First-principles data

[DFT (LDA)] SiSn [Imm2], +1.2% biaxial strain in the (001) plane: calculated Eg = 0.00 eV
[DFT (r2SCAN)] HfTa2NbC4 [P2/m]: cell parameter a = 5.519 angstrom, b lattice parameter = 3.187 angstrom, c = 5.520 angstrom, theoretical density = 12.35 g/cm3, average nearest-neighbor distance = 2.240 angstrom, conventional-cell β = 109.3 °
[DFT-PBE] lanthanum nickel zinc sulfide La2NiZnS6 [#148], +3% biaxial strain in the (0001) plane, other dimensions held: average nearest-neighbor distance = 2.500 angstrom, min. Ni–1NN distance = 2.366 angstrom, d_max from Ni to its first coordination shell = 2.366 angstrom
[PBE+D3(BJ)] indium gallium selenide InGa3Se4 [#8]: cell parameter a = 16.27 angstrom, b lattice parameter = 3.838 angstrom, c = 6.656 angstrom, theoretical density = 5.165 g/cm3, average nearest-neighbor distance = 2.497 angstrom, conventional-cell β = 98.00 °
[DFT-PBEsol] gallium nitride GaN, -0.75% biaxial strain in the (0001) plane: E_strain = 1.814 meV atom⁻¹, average in-plane stress (σxx + σyy)/2 (tensile > 0) = -3.309 GPa
[DFT (LDA)] lead zirconium titanium oxide Pb2ZrTiO6 [#123], on the lattice of Ba2ZrTiO6: calculated direct gap Eg,dir = 1.535 eV
[DFT-PBEsol] calcium magnesium antimonide CaMg2Sb2 [#164], -1.2% uniaxial strain along [1-100]: reciprocal of the direction-averaged inverse hole effective mass = 0.208 mₑ, E_strain = 0.856 meV atom⁻¹, uniaxial stress σ (positive in tension) = -0.825 GPa
[DFT (r2SCAN)] CNNbTi [#8], +1.5% biaxial strain in the (001) plane: volume per atom = 10.7 Å³/atom
[DFT-PBE] intermetallic Lu2PdGa8 [#123]: formation energy per atom = -0.47 eV/atom
[WC] GeO4Si [#20], on the lattice of SnSiO4: reciprocal of the direction-averaged inverse hole effective mass = 2.207 mₑ
[DFT-PBE] zirconium molybdenum oxide ZrMoO4 [#4], +1.5% uniaxial strain along [001]: DOS near EF (about ±0.4 eV) = 0.393 states/eV per atom
[DFT (LDA)] magnesium cadmium telluride MgCdTe2 [#156]: volume per atom = 32.5 Å³/atom
[GFN1-xTB (tight binding)] NbMoS4 [P-6m2], +1% biaxial strain in the (0001) plane: calculated Eg = 0.00 eV
[DFT-PBEsol] GeSe, 2D slab: cell parameter a = 3.944 angstrom, b lattice parameter = 4.067 angstrom, average nearest-neighbor distance = 2.501 angstrom, thickness d from the bottommost to the topmost atom = 2.636 angstrom, min. Se–1NN distance = 2.501 angstrom, d_max from Se to its first coordination shell = 2.665 angstrom
[PET-MAD-S 1.6 (machine-learned potential)] intermetallic AuScAg2 [#225]: volume per atom = 18.1 Å³/atom
[DFT-PBEsol] lithium tantalum niobium oxide Li2TaNbO6 [#146], +2% biaxial strain in the (0001) plane: me* = 1.21 mₑ